Calculated properties

compound & space group & method & peak p-type ZT at 600 K with the lattice thermal conductivity scaled from 300 K \\
\hline
Be5Te3Se2 & I-4m2 & derived from AMSET without the carriers' screening of phonons (r2SCAN's bands fitted to HSE06's, with spin-orbit coupling), and from the phonons' Boltzmann equation (r2SCAN+rVV10) & 0.0368 \\
CuInS$_{4}$Si & I-4 & derived from AMSET without the carriers' screening of phonons (r2SCAN's bands fitted to HSE06's, with spin-orbit coupling), and from the phonons' Boltzmann equation (r2SCAN+rVV10) & 0.148 \\
AlCuGeSe$_{4}$ & I-4 & derived from AMSET without the carriers' screening of phonons (r2SCAN's bands fitted to HSE06's, with spin-orbit coupling), and from the phonons' Boltzmann equation (r2SCAN) & 0.346 \\
Cu2MgSiTe4 & #121 & derived from AMSET without the carriers' screening of phonons (r2SCAN's bands fitted to HSE06's, with spin-orbit coupling), and from the phonons' Boltzmann equation (r2SCAN+rVV10) & 0.445 \\
BeHg$_{3}$Te$_{4}$ & P-43m & derived from AMSET without the carriers' screening of phonons (r2SCAN's bands fitted to HSE06's, with spin-orbit coupling), and from the phonons' Boltzmann equation (r2SCAN+rVV10) & 1.15 \\
half-Heusler PtSnTh & - & derived from AMSET without the carriers' screening of phonons (r2SCAN's bands fitted to HSE06's, with spin-orbit coupling), and from the phonons' Boltzmann equation (r2SCAN) & 2.101 \\
Ge2SiSe6 & C2/c & derived from AMSET without the carriers' screening of phonons (r2SCAN's bands fitted to HSE06's, with spin-orbit coupling), and from the phonons' Boltzmann equation (r2SCAN+rVV10) & 0.357 \\
BiS$_{3}$Sc & R3c & derived from AMSET without the carriers' screening of phonons (r2SCAN's bands fitted to HSE06's, with spin-orbit coupling), and from the phonons' Boltzmann equation (r2SCAN+rVV10) & 0.292 \\
Cd4BeSe5 & I-4 & derived from AMSET without the carriers' screening of phonons (r2SCAN's bands fitted to HSE06's, with spin-orbit coupling), and from the phonons' Boltzmann equation (r2SCAN+rVV10) & 0.252 \\
LuBiTe3 & R3m & derived from AMSET without the carriers' screening of phonons (r2SCAN's bands fitted to HSE06's, with spin-orbit coupling), and from the phonons' Boltzmann equation (r2SCAN+rVV10) & 0.259 \\
ordered Mg$_{0.4}$Hg$_{0.2}$Zn$_{0.4}$Se & I-4m2 & derived from AMSET without the carriers' screening of phonons (r2SCAN's bands fitted to HSE06's, with spin-orbit coupling), and from the phonons' Boltzmann equation (r2SCAN+rVV10) & 0.248 \\
Au$_{4}$O$_{4}$Si & P4$_{2}$/n & derived from AMSET without the carriers' screening of phonons (r2SCAN's bands fitted to HSE06's, with spin-orbit coupling), and from the phonons' Boltzmann equation (r2SCAN) & 0.36 \\